Simulation summary

Calculations on the reaction Si2H6(g) → Si2H5* + H* (dissociative adsorption) at the two atoms of one dimer (bare Si and bare Si) on Br/Si(001)-(2×1), Br-covered everywhere but the reaction site (lateral cell area of 2.36 nm²) with HSE06-D3(BJ)//r2SCAN+rVV10 with a CCSD(T) cluster correction (remark: not checked against measurements) yield an adsorption energy before reaction (negative if bound) of -0.64 eV and a reaction energy from separated reactants to product of -2.48 eV. Calculations on the reaction SiH2Cl2(g) + H* → SiH2Cl* + HCl(g) (exchange with a surface group; the two bonds swap partners) at a surface Ge atom on Ge(111) surface covered with adsorbed hydrogen (lateral cell area of 1.25 nm²) with ωB97M-V//r2SCAN+rVV10 with a CCSD(T) cluster correction (remark: not checked against measurements) yield an adsorption energy before reaction (negative if bound) of -0.27 eV, an energy of the separated products relative to the separated reactants of 0.44 eV, a ΔE_rxn from the separated reactants to the adsorbed products, prior to desorption of 0.23 eV and an E_des (product) of 0.21 eV. With ωB97M-V//r2SCAN+rVV10 with a CCSD(T) cluster correction, we obtain for the etch step (*O)SiF3 + H2O(g) → *OH + SiF3(OH)(g) (H2O breaking the last Si-O back bond; once the site has reacted with 2 HF) on OH-terminated α-cristobalite SiO2(101) (4.9 single silanols/nm²) (A = 1.63 nm² per surface cell) (remark: not checked against measurements) an adsorption energy before reaction (negative if bound) of -0.61 eV, a ΔE (separated reactants → separated products) of 0.24 eV, a ΔE_rxn (separated reactants → adsorbed products, before desorption) of -0.22 eV and a reaction energy of the product desorption step of 0.45 eV. With ωB97M-V//r2SCAN+rVV10 with a CCSD(T) cluster correction, we obtain for the reaction H2(g) + Cl* → H* + HCl(g) (exchange with a surface group; the two bonds swap partners) at a surface Si atom at a step's edge on 4H-polytype SiC, (000-1) surface with bilayer steps, remaining dangling bonds terminated by H (H on an adjacent Si, 2.62 nm² surface cell) (remark: not checked against measurements) an adsorption energy before reaction (negative if bound) of -0.05 eV, an energy of the separated products relative to the separated reactants of 0.97 eV, a ΔE_rxn from the separated reactants to the adsorbed products, prior to desorption of 0.74 eV and an E_des (product) of 0.23 eV.